Simulation summary

| Crystal | Symmetry | Case | Theory | Remark | Result |
|---|---|---|---|---|---|
| K₂ScSbTe₃S | #6 | ε_[001] = +2.4%, uniaxial | r2SCAN+D3(BJ)-ATM | - | theoretical lowest direct band-gap energy E_dir 1.695 eV |
| Ti3Ge2Si4 | C222 | - | GGA-PBEsol | without LO-TO splitting | highest-frequency Γ mode without LO–TO splitting 379 cm⁻¹ |
| Al5P2As3 | I-4m2 | at 3 GPa | HSE | - | theoretical lowest direct band-gap energy E_dir 2.192 eV |
| BaInGa₂Ge | #44 | - | HSE | - | mean atomic volume 24.9 Å³ per atom |
| La2AuAg3 | Pmm2 | at 4 GPa | GGA-PBEsol | - | mean atomic volume 22.0 Å³ per atom |
| NiTeSe₄ | #2 | - | r2SCAN+rVV10 | - | mean atomic volume 22.7 Å³ per atom |
| RhCu2Zn4 | I4/mmm | on the lattice of RhPt2Zn4 | r²SCAN | - | ⟨d_NN⟩ 2.593 Å; average distance from the Cu site to its 12 nearest neighbors 2.742 Å |
| SrMgAg₂ | #166 | - | r²SCAN | - | electronic density of states near the Fermi level (within about 0.2 eV) 0.453 states/eV per atom; mean carrier speed at the Fermi energy 7.756 10⁵ m/s; ħω_p (directional average) 5.886 eV; in-plane Drude plasma frequency 6.603 eV; Drude plasma energy ħω_p along the c axis 4.092 eV; ρ_0λ averaged over transport directions 13.09 10⁻¹⁶ Ω m² |
| Mg₂Pb₂SnS₅ | #160 | under 2 GPa pressure | r2SCANh | - | mean atomic volume 21.9 Å³ per atom |
| RuW₂N₃ | #8 | using the TiW₂N₃ cell parameters | r²SCAN | - | ⟨d_NN⟩ 2.055 Å; average distance from the Ru site to its 6 nearest neighbors 2.267 Å |
| BaAsPN₄ | #9 | - | r²SCAN | - | theoretical energy gap 2.84 eV |
| BeMgSi2As4 | I-42m | - | BEEF-vdW | - | bulk modulus 66 GPa |